Simulation summary

| Crystal | Space group | Functional | Volume [Å³/atom] |
|---|---|---|---|
| tetragonal BeZnSi2As4 | I-4 | GAM | 21.1 |